According to HSEsol, rhombohedral Hf$_{2}$IrGa$_{3}$ (No. 166) has a computed band gap of 0.00 eV. According to HSE06, K5AgO2Se (P4/mmm) (on the lattice of K5AgO2Po) has a mean distance to the nearest neighbour of 2.590 Å and a mean distance from the Se site to its 12 nearest neighbours of 3.655 Å. At the SevenNet-0 (machine-learned potential) level, Ni12InSi3 (P4/mmm) shows an energy of formation of -0.35 eV/atom. According to r²SCAN, tetragonal TiNbPd$_{8}$ (No. 83) (P = 2 GPa) has a density of states within about 0.2 eV of the Fermi level of 0.834 states/eV per atom.